Calculated properties

formula & space group & functional & remark & energy of mixing from BaMg2Pb2 and BaMg2Sb2 in the P4/nmm structure [meV/atom] \\
\hline
tetragonal Pb$_3$Mg$_4$Ba$_2$Sb & No. 115 & PET-OMat-S (machine-learned potential) & doubtful: the cell and its end members may not have kept one structure & 17.49 \\